Computed values

crystal & symmetry & system & functional & remark & surface energy [J/m2] \\
\hline
tetragonal BaAg2Al2 intermetallic & P4/nmm, No. 129 & (100) face, 9.2 Å thin film & PET-OMat-S (machine-learned potential) & - & 0.62 \\
L12 UIr3(111) surface & - & 6.9 Å thin film & PBEsol & - & 2.45 \\
orthorhombic titanium monosilicide(010) surface & Cmcm, No. 63 & 14.0 Å thin film & PET-OMat-S (machine-learned potential) & - & 1.69 \\
tetragonal Nb2Rh intermetallic & I4/mcm, No. 140 & (100) face, 6.2 Å thin film & HSE06 & doubtful: it includes the strain energy of another functional's geometry & 2.60 \\
tetragonal CaLa4N4 (calcium lanthanum nitride) & I4/m, No. 87 & (101) face, 8.9 Å thin film & r2SCAN & - & 0.67 \\
tetragonal Sr2IrNiO6 (strontium iridium nickel oxide) & I4/m, No. 87 & (100) face, 10.9 Å thin film & PBEsol & - & 1.13 \\
KMnCl3 & P4/mbm & (101) surface, 8.1 Å film & SCAN+rVV10 & not the ground state; doubtful: it includes the strain energy of another functional's geometry & 0.30 \\
orthorhombic TlCNS(010) surface & Pbcm, No. 57 & 13.3 Å thin film & PET-MAD-S 1.6 (machine-learned potential) & - & 0.18 \\
Ba4SrAu & P21/m & (010) surface, 12.5 Å film & PBEsol & - & 0.38 \\
monoclinic Ni4Au2Si7 (nickel gold silicide) & C2/m, No. 12 & (001) face, 7.5 Å thin film & HSE06 & doubtful: it includes the strain energy of another functional's geometry & 1.95 \\
monoclinic Ba2Y2O5 (barium yttrium oxide) & C2/m, No. 12 & (010) face, 6.4 Å thin film & LDA & doubtful: it includes the strain energy of another functional's geometry & 1.10 \\
hexagonal Au5Al intermetallic & P-62m, No. 189 & (10-10) face, 12.9 Å thin film & EAM (force field) & - & 1.16 \\
tetragonal MgRu2Al3 intermetallic & P4/mmm, No. 123 & (110) face, 8.7 Å thin film & SG4 & doubtful: it includes the strain energy of another functional's geometry & 1.96 \\
orthorhombic antiperovskite Ba3SiO(001) surface & - & 11.1 Å thin film & r2SCAN & - & 0.47 \\
monoclinic MoRuNi intermetallic & P2_1/m, No. 11 & (010) face, 6.3 Å thin film & HSE06 & doubtful: it includes the strain energy of another functional's geometry & 2.75 \\
MnSe & P63mc & (10-10) surface, 3.6 Å film & r2SCAN & not the ground state & 0.39 \\